{"formula": "SnCl3", "sg": "P312, No. 149", "xc": "HSE06", "calculated minimum direct band gap [eV]": 1.97}
{"formula": "SnHgCa", "sg": "P63mc, No. 186", "case": "temperature: 300", "xc": "scattering in proportion to the density of states in r2SCAN with spin-orbit coupling", "S (undoped, T = 300 K, τ⁻¹ ∝ DOS) [μV/K]": 25}
{"formula": "NaB2P2", "sg": "P-3m1, No. 164", "xc": "r2SCAN", "photon-energy span of the optically clear window above the lowest-lying plasmon mode [eV]": 0.18, "spectral bandwidth of optical hyperbolicity [eV]": 0.24, "CIE 1976 a,b chroma": 6, "lightness L*": 61, "a*": -4, "b* value": 5}
{"formula": "Mg5SrAs4", "sg": "P-3m1, No. 164", "xc": "HSE06", "calculated minimum direct band gap [eV]": 1.94}